First-principles data

bare Ir(111) following fluorine adsorption, 1.3 × 10¹⁴ cm⁻² F added, A = 0.76 nm² per surface cell by r2SCAN+rVV10 (remark: from a provisional projection) => average F–Ir ICOHP of added F bonded to 1 Ir -3.75 eV, ⟨ICOBI⟩(F–Ir), added F, CN_Ir = 1 0.44